We ran HSE06 ΔSCF on r2SCAN+rVV10 geometries on an O atom (bonded to Ru; one of 2 alike) of intact adsorbed RuO4 on HfO₂(1̄11) (monoclinic, hydroxylated, 2.3 terminal OH + 2.3 bridging OH + 2.3 H₂O per nm²) (coverage 0.76 per nm²) (remark: not checked against measurements; a bond of the surface opens; less sure, as electrons probably drifted into a level that the hole pulls down) and found that its core-level O 1s binding-energy shift (relative to O bonded to Ru in gaseous RuO4) is -3.14 eV.
When fcc Cu Σ3(111)[11̄0] symmetrical tilt grain boundary with Au solute (one solute atom per 0.66 nm²) is calculated with r2SCAN (remark: not checked against measurements), the free-surface segregation energy from a substitutional site in bulk Cu (negative if bound) (solute at its most stable site on either fracture surface) is -0.63 eV.